Computed values

Compound; System; Method; Remark; Mo 3d5/2 core-level binding energy relative to EF (calibrated against one experimental peak) [eV]; Molybdenum 3d5/2 core-electron binding energy shift (ΔCEBE) from the same level in the substrate [eV]
Mo(110)-(2×1) with 0.5 ML of O in threefold hollow sites; "surface Mo atom (bonded to O and 10 Mo, and to S of the adsorbate; 1.1 Å below the adsorbate-free surface's top heavy atom) beside reacted H2S (split into SH (on Mo) and H (on Mo)), adsorption density 0.89 nm⁻²"; RPBE ΔSCF on r2SCAN+rVV10 geometries; other products may be lower; 228.09; 0.19